GGA-PBEsol gives AlBAs2 (P-4m2) (+1.5% biaxial strain in the (001) plane, other dimensions held) an E_strain of 5.279 meV/atom and an average in-plane normal stress (+ tensile, − compressive) of 3.054 GPa.
r²SCAN predicts that MgAg2SiTe4 (I-42m) (-2% (100) biaxial strain) has an E_strain of 3.396 meV/atom and an average in-plane normal stress (+ tensile, − compressive) of -0.875 GPa.
r2SCAN+rVV10 predicts that rhombohedral barium bismuthate (+2.25% (11-20) biaxial strain) (remark: doubtful: the cells may differ in a second way, such as a distortion that only some of them made, so their differences needn't come from the stated change) has an E_strain of 5.307 meV/atom.
r²SCAN gives K4H2ClBr (P2/m) (+1.5% biaxial strain in the (001) plane) an E_strain of 1.036 meV/atom and an average in-plane normal stress (+ tensile, − compressive) of 0.381 GPa.
r²SCAN predicts that zinc aluminate spinel (-2.25% axial strain along [110] at fixed cross-section) has an E_strain of 5.922 meV/atom and a uniaxial normal stress (compression negative) of -9.100 GPa.
r2SCAN+D3(BJ)-ATM predicts that 10H-ZnS (P63mc) (-2.4% biaxial strain in the (0001) plane) has an E_strain of 11.89 meV/atom and an average in-plane normal stress (+ tensile, − compressive) of -4.207 GPa.
HSE gives HgInPTe (R3m) (+3% (10-10) biaxial strain) an E_strain of 15.61 meV/atom and an average in-plane normal stress (+ tensile, − compressive) of 2.719 GPa.
r2SCAN+SOC predicts that ordered In0.25Ga0.5Al0.25Sb (I-4) (+3% uniaxial deformation along [110]) has an E_strain of 6.415 meV/atom and a uniaxial normal stress (compression negative) of 2.213 GPa.